r2SCAN predicts that GdAlSi in I41md has a density of 5.70 g/cm^3, an energy relative to competing phases of -43 meV/atom, an E_coh per atom of 4.76 eV per atom and a DOS at EF of 0.08 per eV per atom.
r2SCAN+U predicts that LiCo2O4 in P2/c, No. 13 has a density of 4.74 g/cm^3 and an energy relative to competing phases of 55 meV/atom.
r2SCAN predicts that HgF3 in Cmmm has a density of 6.41 g/cm^3, an energy relative to competing phases of 33 meV/atom, an E_coh per atom of 2.01 eV per atom and a DOS at EF of 0.16 per eV per atom.
r2SCAN+rVV10 gives KTl3Cl4 in P4/mmm, No. 123 a density of 6.10 g/cm^3, an energy relative to competing phases of 9 meV/atom and an E_coh per atom of 3.13 eV per atom.
r2SCAN+rVV10 gives TlBaBiSnTe5 in Cmc21, No. 36 a density of 6.67 g/cm^3, an energy relative to competing phases of 34 meV/atom and an E_coh per atom of 3.24 eV per atom.
r2SCAN predicts that CsAg2F5 in I41md has a density of 4.73 g/cm^3, an energy relative to competing phases of 117 meV/atom and an E_coh per atom of 3.04 eV per atom.
r2SCAN gives Mo3B in P6322, No. 182 a density of 8.99 g/cm^3, an energy relative to competing phases of 308 meV/atom, an E_coh per atom of 5.73 eV per atom and a DOS at EF of 0.45 per eV per atom.
r2SCAN gives Zr7Ta3N5 in Amm2, No. 38 a density of 9.30 g/cm^3, an E_coh per atom of 7.08 eV per atom and a DOS at EF of 0.583 per eV per atom.
r2SCAN predicts that Sc2TaCu2P4 in P-3m1, No. 164 has a density of 5.86 g/cm^3, an E_coh per atom of 5.11 eV per atom and a DOS at EF of 0.30 per eV per atom.
r2SCAN predicts that CsZn2InTe4 in P2, No. 3 has a density of 4.52 g/cm^3, an energy relative to competing phases of 91 meV/atom and an E_coh per atom of 2.55 eV per atom.
r2SCAN+U predicts that Na2MoSiF6 in Fm-3m, No. 225 has a density of 2.70 g/cm^3 and an energy relative to competing phases of 600 meV/atom.
r2SCAN+D4 predicts that SBr2 in P21, No. 4 has a density of 3.47 g/cm^3 and an energy relative to competing phases of 110 meV/atom.